gaseous BCl3(NH3), name: amminetrichloroboron / binary-encounter-Bethe (BEB) theory on G0W0 levels//ωB97X-D3(BJ) (remark: not checked against measurements) / total electron-impact ionization cross section at 12 eV: 0.416 Å² / total electron-impact ionization cross section at 15 eV: 2.55 Å² / total electron-impact ionization cross section at 20 eV: 6.13 Å² / total electron-impact ionization cross section at 30 eV: 11.1 Å² / total electron-impact ionization cross section at 50 eV: 15.0 Å² / total electron-impact ionization cross section at 70 eV: 15.6 Å²
gaseous SiF3(OiPr), name: trifluoro(isopropoxy)silane / binary-encounter-Bethe (BEB) theory on G0W0 levels//ωB97X-D3(BJ) (remark: not checked against measurements) / total electron-impact ionization cross section at 12 eV: 0.00945 Å² / total electron-impact ionization cross section at 15 eV: 0.581 Å² / total electron-impact ionization cross section at 20 eV: 3.09 Å² / total electron-impact ionization cross section at 30 eV: 8.02 Å² / total electron-impact ionization cross section at 50 eV: 12.9 Å² / total electron-impact ionization cross section at 70 eV: 14.6 Å²
gaseous SiHF2Br, name: bromodifluorosilane / binary-encounter-Bethe (BEB) theory on G0W0 levels//ωB97X-D3(BJ) (remark: not checked against measurements) / total electron-impact ionization cross section at 12 eV: 0.0326 Å² / total electron-impact ionization cross section at 15 eV: 0.812 Å² / total electron-impact ionization cross section at 20 eV: 2.53 Å² / total electron-impact ionization cross section at 30 eV: 5.41 Å² / total electron-impact ionization cross section at 50 eV: 7.95 Å² / total electron-impact ionization cross section at 70 eV: 8.66 Å²
gaseous Si(nPr)Cl3, name: trichloro(propyl)silane / binary-encounter-Bethe (BEB) theory on G0W0 levels//ωB97X-D3(BJ) (remark: not checked against measurements) / total electron-impact ionization cross section at 12 eV: 0.0949 Å² / total electron-impact ionization cross section at 15 eV: 2.28 Å² / total electron-impact ionization cross section at 20 eV: 7.47 Å² / total electron-impact ionization cross section at 30 eV: 14.7 Å² / total electron-impact ionization cross section at 50 eV: 20.4 Å² / total electron-impact ionization cross section at 70 eV: 21.4 Å²